Computed values

Co2MoTi3 (P4/mmm), (101) surface plane, 8.6 Å slab
functional: r²SCAN+rVV10
surface energy per unit area: 2.98 J m-2

Ga2HfY2, (100)-oriented film, ~14 Å thick, indexed on the ordered crystal's axes
functional: mTASK
work function: 2.74 eV